DFT results

- Ir2AuZn3 (P4/mmm), (110) face, 4.4 Å film: PET-MAD-S 1.6 (machine-learned potential) surface energy per unit area 1.51 J m-2
- WAs2 (C2/m), (010) face, 4.9 Å film: DFT-LDA (remark: doubtful: it includes the strain energy of another functional's geometry) surface energy per unit area 1.81 J m-2
- Au8Ag3Ga2 (Cmmm): r2SCAN meta-GGA unit-cell parameter a 7.832 angstrom, lattice parameter b 15.58 angstrom, c-axis length 4.005 angstrom
- Ge3Se4 (C2/m): r2SCAN meta-GGA unit-cell parameter a 14.50 angstrom, lattice parameter b 3.759 angstrom, c-axis length 6.592 angstrom, density 5.504 g/cm3, mean NN distance 2.637 angstrom, β (conventional cell) 116.3 deg
- ordered Zr0.5Ti0.5N (C2/m): r2SCAN meta-GGA atomic volume 10.9 Å3/atom
- In2S3 (Fddd), (010) face, 5.4 Å film: DFT (PBEsol) EA 4.12 eV
- Ca5NbN4F2 (Amm2), neutral Ca vacancy (4-fold site), 36-atom cell, from the pure elements: PET-MAD-S 1.6 (machine-learned potential) ΔEf 0.35 eV
- MgNi4Ga3 (R-3m), (10-10) face, 4.7 Å film: r2SCAN+rVV10 (remark: doubtful: the cells may differ in a second way, such as a distortion that only some of them made, so their differences needn't come from the stated change) workfunction 3.93 eV